- the gas-phase dissociative ionization e⁻ + BCl2(NEtMe) → BCl2 + NEtMe⁺ (rearranged) + 2 e⁻: r²SCAN-D4//ωB97X-D3(BJ) (remark: not checked against measurements) thermochemical onset at 0 K 10.29 eV